DFT results

Task: estimate the PBEsol (partly with r²SCAN force constants) + T-matrix and Boltzmann transport result for germanium incorporated on the carbon sublattice (GeC) in 4H-SiC (4H, C(h) site, charge state +2, 2 unpaired electrons, free-carrier scattering neglected, defect concentration 1×10²⁰ cm⁻³) (remark: the same calculation in r2SCAN missed its lab check on dopants that give free carriers; the defect's scattering is probably a little low; leaves out scattering by the defect's spin or reorientation; rough, as its electronic state depends on the k-points; the force constants are rough; sensitive to a small gap between the defect's levels).
Answer: κ$_{lat}$ perpendicular to c at 300 K 94.0 W/m·K and κ$_{L}$ ∥ c at 300 K 80.2 W/m·K